DFT results

1. BaSm$_{2}$S$_{4}$ (barium samarium sulfide) [Pnma], (001) surface: band alignment in G0W0 (on r²SCAN's bands) lower of the G0W0 driving forces for HER and OER on the most stable facet at pH 7 0.25 eV